Computed values

Task: estimate the DFT-PBEsol result for GaBPAs in P3m1.
Answer: formation energy 0.03 eV atom⁻¹

Task: estimate the HSE03 result for AlGa2O6Sc in R3, rhombohedral.
Answer: calculated electronic band gap 5.20 eV

Task: estimate the PBE+D3(BJ) result for Mo4S5Se3 in P3m1 (-1% biaxial strain in the (0001) plane).
Answer: volume per atom 17.9 Å3/atom

Task: estimate the DFT (LDA) result for Bi3LiSe6Tl2 in C2/m, monoclinic (biaxial ε∥ = +1.5%, (010) plane).
Answer: calculated smallest valence-to-conduction band gap at the same k-point 0.688 eV